DFT results

compound & case & theory & remark & result \\
\hline
amorphous tungsten-oxygen (25 at.% W and 75 at.% O) & P-on-W substitution, mean across sites & HSE06 & this method failed its lab check; a learned potential made the glass & transition level above valence band (0/-1) 1.19 eV; transition level below conduction band (0/-1) 2.57 eV \\
amorphous lanthanum-hafnium-oxygen (18.2 at.% La, 18.2 at.% Hf and 63.6 at.% O) & N in an interstitial position, mean across sites & HSE06 & this method failed its lab check; a learned potential made the glass & transition level above valence band (+1/0) 2.40 eV; transition level below conduction band (+1/0) 2.93 eV; transition level above valence band (0/-1) 2.50 eV; transition level below conduction band (0/-1) 2.83 eV; transition level above valence band (-1/-2) 3.28 eV; transition level below conduction band (-1/-2) 2.06 eV \\
amorphous zirconium-oxygen (33.3 at.% Zr and 66.7 at.% O) & N in an interstitial position, mean across sites & HSE06 & this method failed its lab check; a learned potential made the glass & transition level above valence band (-2/-3) 2.50 eV; transition level below conduction band (-2/-3) 2.71 eV; transition level above valence band (+1/-1) 2.52 eV; transition level below conduction band (+1/-1) 2.68 eV; transition level above valence band (-1/-3) 3.11 eV; transition level below conduction band (-1/-3) 2.10 eV \\
amorphous indium-gallium-zinc-oxygen (14.3 at.% In, 14.3 at.% Ga, 14.3 at.% Zn and 57.1 at.% O) & F-on-O substitution, mean across sites & HSE06 & this method failed its lab check; a learned potential made the glass; only 1 of 6 sites gave a value & transition level above valence band (+1/0) 3.24 eV; transition level below conduction band (+1/0) -0.46 eV; transition level above valence band (0/-1) 3.30 eV; transition level below conduction band (0/-1) -0.51 eV \\
amorphous HfSiO4 & La on Hf's site, mean over sites & HSE06 & this method failed its lab check; a learned potential made the glass & transition level above valence band (0/-1) 1.47 eV; transition level below conduction band (0/-1) 4.47 eV \\
amorphous zirconium-aluminum-oxygen (18.2 at.% Zr, 18.2 at.% Al and 63.6 at.% O) & Ag-on-Al substitution, mean across sites & r²SCAN & the same calculation in HSE06 failed its lab check; a learned potential made the glass & transition level above valence band (+1/0) 0.35 eV; transition level above valence band (0/-1) 1.36 eV; transition level above valence band (-1/-2) 1.72 eV; transition level above valence band (0/-2) 1.54 eV \\
amorphous silicon-nitrogen-oxygen (36.4 at.% Si, 18.2 at.% N and 45.5 at.% O) & Cu in an interstitial position, mean across sites & r²SCAN & the same calculation in HSE06 failed its lab check in oxides; a learned potential made the glass & transition level above valence band (+2/+1) -0.70 eV; transition level above valence band (+1/0) 2.81 eV; transition level above valence band (0/-1) 2.18 eV; transition level above valence band (+1/-1) 2.49 eV \\
amorphous tellurium-oxygen (33.3 at.% Te and 66.7 at.% O) & Sb-on-Te substitution, mean across sites & HSE06 & this method failed its lab check; a learned potential made the glass & transition level above valence band (+1/0) 2.28 eV; transition level below conduction band (+1/0) 1.64 eV; transition level above valence band (0/-1) 0.91 eV; transition level below conduction band (0/-1) 3.01 eV; transition level above valence band (+1/-1) 1.59 eV; transition level below conduction band (+1/-1) 2.33 eV \\